Computed values

ordered Sr0.75Ca0.25O (space group No. 215) by rigid-ion Morse (force field) -> arithmetic mean of the Voigt and Reuss shear moduli 5.92 GPa, Young's modulus (Voigt–Reuss–Hill average) 17.13 GPa, ω_max(Γ) of the simulation cell 429.7 cm^-1, ΔE_mix vs. F-43m CaO and F-43m SrO 6.051 meV/atom, Poisson's ratio (Voigt–Reuss–Hill average) 0.448, longitudinal wave speed c_L in a polycrystal 4.234 km s⁻¹
Hf2MgTi (space group No. 123) by MACE-MPA-0 (machine-learned potential) -> arithmetic mean of the Voigt and Reuss shear moduli 39.72 GPa, Young's modulus (Voigt–Reuss–Hill average) 104.1 GPa, elastic stiffness c11 170.1 GPa, elastic stiffness c12 24.72 GPa, elastic stiffness c13 75.94 GPa, elastic stiffness c33 132.2 GPa
NbZn2Zr3 (space group No. 123) by MACE-MPA-0 (machine-learned potential) -> arithmetic mean of the Voigt and Reuss shear moduli 38.34 GPa, Young's modulus (Voigt–Reuss–Hill average) 102.1 GPa, elastic stiffness c11 148.1 GPa, elastic stiffness c12 101.2 GPa, elastic stiffness c13 76.79 GPa, elastic stiffness c33 118.0 GPa
Cs2PdTe2 (space group No. 71) by PET-OMAD-S (machine-learned potential) -> arithmetic mean of the Voigt and Reuss shear moduli 7.41 GPa, Young's modulus (Voigt–Reuss–Hill average) 19.92 GPa, Poisson's ratio (Voigt–Reuss–Hill average) 0.343, longitudinal wave speed c_L in a polycrystal 2.353 km s⁻¹, aggregate shear-wave velocity V_S 1.149 km s⁻¹, Debye temperature from elastic constants 115.2 K
ordered In0.5Ga0.25Al0.25As (space group No. 115) by PET-OMAD-S (machine-learned potential) -> arithmetic mean of the Voigt and Reuss shear moduli 28.72 GPa, Young's modulus (Voigt–Reuss–Hill average) 74.16 GPa, elastic stiffness c11 105.9 GPa, elastic stiffness c12 24.98 GPa, elastic stiffness c13 46.40 GPa, elastic stiffness c33 84.86 GPa
I6Mg2V (space group No. 162) by PET-OMat-S+D3(BJ) (machine-learned potential) -> arithmetic mean of the Voigt and Reuss shear moduli 10.15 GPa, Young's modulus (Voigt–Reuss–Hill average) 25.53 GPa, elastic stiffness c11 50.21 GPa, elastic stiffness c12 11.99 GPa, elastic stiffness c13 6.45 GPa, elastic stiffness c33 21.73 GPa
CaO3Pd (space group No. 182) by SevenNet-0 (machine-learned potential) -> arithmetic mean of the Voigt and Reuss shear moduli 33.14 GPa, Young's modulus (Voigt–Reuss–Hill average) 88.71 GPa, elastic stiffness c11 127.2 GPa, elastic stiffness c12 74.47 GPa, elastic stiffness c13 67.75 GPa, elastic stiffness c33 151.2 GPa
AtCa2O6Rb (space group No. 148) by PBEsol -> arithmetic mean of the Voigt and Reuss shear moduli 32.19 GPa, Young's modulus (Voigt–Reuss–Hill average) 82.17 GPa, elastic stiffness c11 113.0 GPa, elastic stiffness c12 47.44 GPa, elastic stiffness c13 28.06 GPa
Ag2O6SiTe (space group No. 146) by SevenNet-0 (machine-learned potential) -> arithmetic mean of the Voigt and Reuss shear moduli 20.57 GPa, Young's modulus (Voigt–Reuss–Hill average) 57.56 GPa, elastic stiffness c11 194.6 GPa, elastic stiffness c12 97.27 GPa, elastic stiffness c13 50.27 GPa, elastic stiffness c33 119.0 GPa
YBiO2I2 (space group P4mm) by LDA -> arithmetic mean of the Voigt and Reuss shear moduli 24.35 GPa, Young's modulus (Voigt–Reuss–Hill average) 60.24 GPa, elastic stiffness c11 125.6 GPa, elastic stiffness c12 39.12 GPa, elastic stiffness c13 16.84 GPa
CuIn4Ni (space group No. 123) by PET-OMat-S (machine-learned potential) -> arithmetic mean of the Voigt and Reuss shear moduli 28.17 GPa, Young's modulus (Voigt–Reuss–Hill average) 73.29 GPa, elastic stiffness c11 99.12 GPa, elastic stiffness c12 45.94 GPa, elastic stiffness c13 40.55 GPa, elastic stiffness c33 99.07 GPa
CdCu2STe3Ti (space group No. 8) by PBEsol -> arithmetic mean of the Voigt and Reuss shear moduli 12.68 GPa, Young's modulus (Voigt–Reuss–Hill average) 35.54 GPa, Poisson's ratio (Voigt–Reuss–Hill average) 0.402, longitudinal wave speed c_L in a polycrystal 3.677 km s⁻¹, aggregate shear-wave velocity V_S 1.491 km s⁻¹
BaBi2O6Zr (space group No. 148) by PBEsol -> arithmetic mean of the Voigt and Reuss shear moduli 32.33 GPa, Young's modulus (Voigt–Reuss–Hill average) 83.45 GPa, elastic stiffness c11 124.5 GPa, elastic stiffness c12 66.75 GPa, elastic stiffness c13 29.69 GPa
Pb3GeS4 (space group R-3m) by PET-MAD-S 1.6 (machine-learned potential) -> arithmetic mean of the Voigt and Reuss shear moduli 29.81 GPa, Young's modulus (Voigt–Reuss–Hill average) 76.42 GPa, elastic stiffness c11 94.32 GPa, elastic stiffness c12 32.20 GPa, elastic stiffness c13 46.37 GPa, elastic stiffness c33 86.75 GPa
Ge2Mo6P (space group No. 189) by PET-OMat-S (machine-learned potential) -> arithmetic mean of the Voigt and Reuss shear moduli 85.05 GPa, Young's modulus (Voigt–Reuss–Hill average) 226.3 GPa, elastic stiffness c11 322.3 GPa, elastic stiffness c12 199.4 GPa, elastic stiffness c13 157.0 GPa, elastic stiffness c33 331.0 GPa
NaO4Se (space group No. 2) by PBEsol -> arithmetic mean of the Voigt and Reuss shear moduli 13.62 GPa, Young's modulus (Voigt–Reuss–Hill average) 35.14 GPa, Poisson's ratio (Voigt–Reuss–Hill average) 0.290, longitudinal wave speed c_L in a polycrystal 3.798 km s⁻¹, aggregate shear-wave velocity V_S 2.067 km s⁻¹
ZrGeO4 (space group Cmmm) by rigid-ion Morse (force field) -> arithmetic mean of the Voigt and Reuss shear moduli 135.2 GPa, Young's modulus (Voigt–Reuss–Hill average) 348.5 GPa, Poisson's ratio (Voigt–Reuss–Hill average) 0.288, longitudinal wave speed c_L in a polycrystal 8.932 km s⁻¹, aggregate shear-wave velocity V_S 4.870 km s⁻¹, Debye temperature from elastic constants 725.9 K
wurtzite BeTe (space group P63mc) by PET-OMAD-S (machine-learned potential) -> arithmetic mean of the Voigt and Reuss shear moduli 40.41 GPa, Young's modulus (Voigt–Reuss–Hill average) 98.72 GPa, elastic stiffness c11 117.4 GPa, elastic stiffness c12 36.39 GPa, elastic stiffness c13 22.03 GPa, elastic stiffness c33 136.3 GPa
MgSc3Co2 (space group P4/mmm) by r²SCAN -> arithmetic mean of the Voigt and Reuss shear moduli 47.74 GPa, Young's modulus (Voigt–Reuss–Hill average) 117.2 GPa, elastic stiffness c11 149.8 GPa, elastic stiffness c12 35.16 GPa, elastic stiffness c13 48.25 GPa, elastic stiffness c33 94.08 GPa
Hf2InN (space group R3m) by PET-OMAD-S (machine-learned potential) -> arithmetic mean of the Voigt and Reuss shear moduli 71.71 GPa, Young's modulus (Voigt–Reuss–Hill average) 183.7 GPa, elastic stiffness c11 234.6 GPa, elastic stiffness c12 77.65 GPa, elastic stiffness c13 101.0 GPa, elastic stiffness c33 229.0 GPa
ordered Ba1.5Sr0.5Ag2Te3 (space group No. 8) by PET-OMAD-S (machine-learned potential) -> arithmetic mean of the Voigt and Reuss shear moduli 17.24 GPa, Young's modulus (Voigt–Reuss–Hill average) 44.70 GPa, Poisson's ratio (Voigt–Reuss–Hill average) 0.296, longitudinal wave speed c_L in a polycrystal 3.050 km s⁻¹, aggregate shear-wave velocity V_S 1.641 km s⁻¹, Debye temperature from elastic constants 172.8 K
ordered PdIn0.5Ga0.5 (space group No. 123) by HSE06 -> arithmetic mean of the Voigt and Reuss shear moduli 39.46 GPa, Young's modulus (Voigt–Reuss–Hill average) 107.9 GPa, elastic stiffness c11 173.9 GPa, elastic stiffness c12 121.3 GPa, elastic stiffness c13 114.5 GPa, elastic stiffness c33 172.9 GPa
AgLiMgSe3SiTe (space group No. 1) by MACE-MPA-0 (machine-learned potential) -> arithmetic mean of the Voigt and Reuss shear moduli 12.83 GPa, Young's modulus (Voigt–Reuss–Hill average) 34.27 GPa, Poisson's ratio (Voigt–Reuss–Hill average) 0.336, longitudinal wave speed c_L in a polycrystal 3.529 km s⁻¹, aggregate shear-wave velocity V_S 1.754 km s⁻¹, Debye temperature from elastic constants 196.6 K
Mg3HgTe4 (space group P-43m) by PBEsol -> arithmetic mean of the Voigt and Reuss shear moduli 12.00 GPa, Young's modulus (Voigt–Reuss–Hill average) 32.54 GPa, elastic stiffness c11 47.21 GPa, elastic stiffness c12 32.71 GPa, elastic stiffness c44 16.82 GPa